Within hybrid DFT (HSE06), the Be-vacancy pair (Be_B–V_B) in h-boron nitride (P6_3/mmc) (at the measured lattice, charge -1, spin 1/2, about C1 symmetry, nucleus: B with 3 N at 1.39 to 1.44 Å, 1.41 Å from the atom with the most spin) (remark: in a test radical the isotropic part was over 25% off the all-electron value) is found to have a smallest-magnitude principal value of the ¹¹B hyperfine tensor of -0.51 MHz, a boron-11 HFC principal value (second largest in magnitude) of -16.0 MHz, a largest-magnitude principal value of the ¹¹B hyperfine tensor of -20.0 MHz and a core-polarization correction to the ¹¹B Fermi-contact hyperfine coupling of 1.41 MHz.
The B-vacancy pair (B_Al–V_N) in wurtzite aluminum nitride (charge +2, spin 1/2, about Cs symmetry, nucleus: B with 3 N at 1.52 to 1.53 Å, part of the defect, 3.68 Å from the atom with the most spin) was studied in hybrid DFT (HSE06) (remark: in a test radical the isotropic part was over 25% off the all-electron value), where its smallest-magnitude principal value of the ¹¹B hyperfine tensor equals 1.20 MHz, its boron-11 HFC principal value (second largest in magnitude) equals -1.23 MHz, its largest-magnitude principal value of the ¹¹B hyperfine tensor equals -1.30 MHz and its core-polarization correction to the ¹¹B Fermi-contact hyperfine coupling equals -0.01 MHz.